Calculated properties

Q: What does DFT (PBEsol) give for a single Cu adatom on bare monoclinic HfO2(-111) (remark: the same calculation in r2SCAN+rVV10 missed its lab check on barriers)?
A: The minimum activation energy for surface diffusion by hopping is 0.602 eV.

Task: estimate the r²SCAN+rVV10//rev-vdW-DF2 result for O–P bond scission of PO* to O* + P* over the Al termination of RuAl(100) (remark: the same calculation in rev-vdW-DF2 missed its lab check).
Answer: forward activation barrier from the adsorbed reactant 0.51 eV

Q: What does ωB97X-D3(BJ) give for gaseous InH3(C2H4) (name: (ethylene)trihydridoindium)?
A: The In partial atomic charge (Hirshfeld) is 0.33 e, the q_Hirshfeld of each terminal H on the central In is -0.16 e and the ethylene ligand charge (Hirshfeld) is 0.14 e.

Q: What does harmonic transition-state theory on optB88-vdW//rev-vdW-DF2 give for the reaction Al(C2H5)2(EtCp)* → Al(C2H5)(EtCp)* + C2H5* on Al/Co-terminated CoAl(110) (remark: the same calculation in rev-vdW-DF2 missed its lab check on barriers; the program warned about an electronic state)?
A: The base-10 logarithm of the per-site reverse rate constant in s⁻¹ at 300 °C and unit coverages is 8.5.

Q: What does r2SCAN meta-GGA give for a Zn atom (bonded to 4 O at 1.93 to 2.09 Å) in amorphous mixed oxide of indium, gallium and zinc in the atomic proportions 1:1:2 (defect-free, melt-quenched sample 2) (remark: such values missed their lab check; a learned potential made the glass; the sign means little, as η is near 1)?
A: The ⁶⁷Zn quadrupole coupling constant (C_Q) is -15.6 MHz and the EFG tensor asymmetry is 0.95.

Task: estimate the r2SCAN meta-GGA result for fcc Al(100) with one adsorbed Cl atom per cell (128 Å² surface cell) (remark: not checked against measurements).
Answer: share of surface-reflected electrons that conserve k∥ 0.91 and fraction of electrons reflected into a different band 0.01

Q: What does a collision-limit estimate on r²SCAN-D4//PBE0-D3(BJ) give for the gas-phase reaction In(iBu)3 → In(iBu)2 + iBu (remark: not checked against measurements)?
A: The upper-limit estimate of log10(k_∞ / s⁻¹) at T = 200 °C is -3.6, the upper-limit estimate of log10(k_∞ / s⁻¹) at T = 300 °C is 0.7 and the upper-limit estimate of log10(k_∞ / s⁻¹) at T = 400 °C is 3.7.

Task: estimate the ωB97M-V/SMD//B3LYP-D4 result for the Si–Si oxidation reaction between the HO₂⁻ anion and the Si(SiH₃)(OH)F–SiH₃ molecular cluster model of silicon in water (3 extra explicit H2O, [etchant] = 1 M, multistep oxidation pathway) (remark: this method missed its lab check).
Answer: gas-phase electronic term ΔE‡_gas of the Gibbs energy of activation at 25 °C 34.7 kJ mol⁻¹, continuum solvation contribution to ΔG‡ at 25 °C 9.3 kJ mol⁻¹, zero-point energy contribution to the Gibbs free energy of activation at 25 °C -9.9 kJ mol⁻¹, finite-temperature enthalpy correction to the Gibbs free energy barrier (without ZPVE) at 25 °C -4.9 kJ mol⁻¹ and entropic barrier −TΔS‡ at 25 °C 12.1 kJ mol⁻¹

Task: estimate the RPBE ΔSCF on r²SCAN+rVV10 geometries result for a C atom (bonded to H, 2 C and Zn; one of 2 alike) of gaseous diisopropylzinc (Zn(iPr)2) (molecule in vacuo) (remark: its lab check passed, but lacked some of these elements).
Answer: C 1s photoelectron peak position on a vacuum-referenced binding-energy scale calibrated with one experimental line 289.41 eV and ΔE_B(C 1s) relative to C bound to 4 H in CH₄(g) -1.43 eV

Q: What does HSE06 hybrid DFT give for Y incorporated on the Sb sublattice in orthorhombic diantimony triselenide (Wyckoff position 4c, coordinated by 6 Se at an average distance of 2.95 Å) (remark: a charge may not be stable; the carriers may be the host's own)?
A: The minimum stable charge state is -2 e.

Q: What does rev-vdW-DF2 give for Si(CH₃)₃(OH) adsorbed on the Ru(0001) surface (remark: this method missed its lab check on binding energies)?
A: The ΔG of adsorption at 200 °C and a pressure of 10 Pa, harmonic adsorbate model is 0.34 eV, the ΔG of adsorption at 300 °C and a pressure of 10 Pa, harmonic adsorbate model is 0.58 eV and the ΔG of adsorption at 400 °C and a pressure of 10 Pa, harmonic adsorbate model is 0.83 eV.

Q: What does r²SCAN+rVV10 give for a free-standing (101) film of 6 cation layers cut from polar orthorhombic (Pca21) ZrO2 (polar axis c, 1×2 cell, with 1 × (O²⁻ added on the positive face and O²⁻ taken off on the negative face) per 74 Å² cell) (remark: not checked against measurements; the k-mesh can miss a band edge)?
A: The ionization potential (IP) on the positive-polarization side is 6.45 eV, the ionisation energy I of the surface with negative bound charge is 6.16 eV, the P+ surface electron affinity is 2.71 eV, the E_ea (negatively polarised face) is 2.42 eV and the calculated band-gap energy (counting any surface states) is 3.74 eV.

Q: What does optB88-vdW//rev-vdW-DF2 give for SiClI₃ on Si-terminated TaSi₂(101̄2) (remark: the same calculation in rev-vdW-DF2 missed its lab check)?
A: The adsorption energy E_ads (negative = bound) is -0.79 eV and the formation energy relative to HCl(g), SiH₄(g), HI(g) and H₂(g) is -3.62 eV.

Task: estimate the r²SCAN+rVV10 result for monoclinic (P21/c) Hf0.5Zr0.5O2 with Gd on 6.25% of the cation sites and Ta on 6.25% of the cation sites (stress-free, one quasi-random Hf14Zr14Gd2Ta2O64 cell) (remark: not checked against measurements).
Answer: mean electronic dielectric constant 4.77

Task: estimate the LDA on r²SCAN+rVV10 geometries result for a slab model of the tetragonal Hf₀.₅Zr₀.₅O₂ (100) surface (P42/nmc, free-standing, 8 cation layers) (Miller indices referred to a 3.6 × 3.6 × 5.2 Å cell, alternating Hf and Zr planes, 4 H₂O adsorbed per 37 Å² cell on each surface) (remark: not checked against measurements; some molecules are loosely bound and turn easily; sensitive to the arrangement of H).
Answer: abs. face-to-face vacuum-level offset 0.00 eV

Task: estimate the r²SCAN+rVV10//rev-vdW-DF2 result for CH₂CHCCH adsorbed on the Cu(111) surface (remark: the same calculation in rev-vdW-DF2 missed its lab check on binding energies).
Answer: ΔG of adsorption at 200 °C and a pressure of 10 Pa, harmonic adsorbate model -0.57 eV, ΔG of adsorption at 300 °C and a pressure of 10 Pa, harmonic adsorbate model -0.30 eV and ΔG of adsorption at 400 °C and a pressure of 10 Pa, harmonic adsorbate model -0.03 eV

Task: estimate the ωB97M-V//r²SCAN+rVV10 result for the reaction HfCl4 → HfCl3* + Cl* (dissociative adsorption) on bare anatase TiO2(101) (1.16 nm² cell) (remark: r2SCAN+rVV10 missed its lab check on barriers; a higher saddle may lie on the way).
Answer: E_a from the adsorbed state 1.04 eV, transition state energy with respect to the isolated reactants -1.68 eV and reverse activation barrier E_a(rev) 0.25 eV

Task: estimate the RPBE//rev-vdW-DF2 result for the reaction BHF2* → BF2* + H* on Mo(321) (remark: not checked against measurements).
Answer: reaction energy relative to isolated adsorbed species, without coadsorbate interactions -0.21 eV

Task: estimate the HSE06 on r²SCAN geometries result for a Zn atom (bonded to 4 O and 1 H; to 5 O without the defect; 1.80 Å from the defect) at an O vacancy holding one H (charge -1; as H on metal; the missing O was bonded to 1 In and 2 Zn; nearest metals Zn at 1.9 Å, Zn at 2.2 Å, In at 2.4 Å, In at 2.8 Å and Zn at 3.1 Å) in amorphous In-Ga-Zn oxide (In:Ga:Zn = 2:1:3) (remark: such values missed their lab check; a learned potential made the glass; it may ionize in a larger cell; metals trap two of the electrons, and in HSE06 such forms are almost never as stable as charge +1).
Answer: ⁶⁷Zn quadrupole coupling constant (C_Q) -22.1 MHz

Q: What does r²SCAN+rVV10 give for one Xe atom in a-SiC:H with 42 at.% H (modeled as Si₄₀C₄₄H₆₀) (lowest-energy interstitial site of one cell, centre 2.2 Å from the nearest pristine host atom, shortest contact with the host Xe···H 2.53 Å) (remark: not checked against measurements; the glass is a bond-switching model)?
A: The binding energy of the dissolved species in the host (free gas as zero, negative if bound) is 0.66 eV and the ΔZPE of dissolution is 0.02 eV.

Q: What does r2SCAN meta-GGA give for an In atom (bonded to 5 O; to 6 O without the defect; 3.71 Å from the defect) at an O vacancy (charge +2; the missing O was bonded to 2 In and 2 Zn; nearest metals In at 2.0 Å, Zn at 2.4 Å, In at 2.7 Å, Zn at 2.8 Å and In at 3.4 Å) in amorphous mixed oxide of indium, gallium and zinc in the atomic proportions 4:1:1 (remark: such values missed their lab check, which had only other elements; a learned potential made the glass; includes a lasting rearrangement of the glass; the sign means little, as η is near 1)?
A: The ¹¹⁵In nuclear quadrupole coupling constant (C_Q) is -101 MHz and the EFG tensor asymmetry is 0.95.

Task: estimate the r2SCAN meta-GGA result for Sb substituting for Re at the I2 intrinsic stacking fault on (0001) in rhenium (Re) (P6₃/mmc, No. 194) (remark: this method missed its lab check; the reference site may not be converged).
Answer: change in fault energy per 1% of sites, estimated for a dilute random solid solution 7.9 mJ/m²

Q: What does B2GP-PLYP-D3(BJ)//ωB97X-D3(BJ) give for gaseous Mo(PF3)3⁺ (doublet, cation of: tris(trifluorophosphine)molybdenum)?
A: The electronic energy difference E(quartet) − E(doublet) is 0.36 eV.

Task: estimate the r2SCAN meta-GGA result for an unsupported 3.07-nm-thick nanosheet with (111) faces, made of cobalt disilicide (CoSi₂) (Fm3̄m, No. 225) (30-atomic-layer slab, Si-terminated on both sides, unrelaxed spacing of 0.77 Å to the subsurface Co layer).
Answer: optimized spacing between layers 1 and 2, counted from the top surface 0.653 angstrom, optimized spacing between layers 2 and 3, counted from the top surface 0.770 angstrom and optimized spacing between layers 3 and 4, counted from the top surface 1.519 angstrom